{"formula": "LiYbSb", "sg": "F-43m", "xc": "DFT-r2SCAN", "volume [Å³/atom]": 29.1}
{"formula": "SrNiF5", "sg": "P42/mmc, No. 131", "xc": "r2SCAN+U", "formation energy [eV/atom]": -2.83}
{"formula": "Li6TbCd", "sg": "P4/nmm", "xc": "DFT-r2SCAN", "density [g/cm³]": 2.95, "energy above competing phases [meV/atom]": 21, "states at Fermi level [per eV per atom]": 0.50}
{"formula": "Ag2ReBr6", "sg": "R-3, No. 148", "xc": "r2SCAN+rVV10", "formation energy [eV/atom]": -0.43}
{"formula": "MnRu2S6", "sg": "Pnnm, No. 58", "xc": "DFT-r2SCAN", "density [g/cm³]": 5.52, "cohesive energy [eV/atom]": 4.36}
{"formula": "Ta3S4", "sg": "P-3m1", "xc": "r2SCAN+rVV10", "density [g/cm³]": 9.41, "cohesive energy [eV/atom]": 6.46, "states at Fermi level [per eV per atom]": 0.26}
{"formula": "Ar2K2PtS2", "sg": "Cmmm, No. 65", "xc": "DFT-r2SCAN", "net magnetic moment [μB/atom]": 0.00}
{"formula": "LiLaBi2", "sg": "P4/nmm, No. 129", "xc": "DFT-PBE", "density [g/cm³]": 8.18, "energy above competing phases [meV/atom]": -20, "cohesive energy [eV/atom]": 3.49, "states at Fermi level [per eV per atom]": 0.38}
{"formula": "K2CoAs2", "sg": "Cmcm", "xc": "r2SCAN+rVV10", "formation energy [eV/atom]": -0.30}
{"formula": "RhNbO4", "sg": "Cmm2, No. 35", "xc": "DFT-r2SCAN", "net magnetic moment [μB/atom]": 0.00}
{"formula": "La2Rh2Bi", "sg": "P63/mmc, No. 194", "xc": "DFT-r2SCAN", "density [g/cm³]": 8.33, "cohesive energy [eV/atom]": 4.97, "states at Fermi level [per eV per atom]": 1.097}
{"formula": "BiFeO3", "sg": "Pbam", "xc": "r2SCAN+U", "largest atomic moment [μB]": 3.75, "magnetisation [T]": 0.00, "lead of parallel spins over the best other order [meV per magnetic atom]": -246, "observed": "BiFeO3 (R3c): ordered moment = 3.75 μB (for Fe), saturation magnetisation = 0.0013 T (298 K, approximate, epitaxial film of an antiferromagnet)"}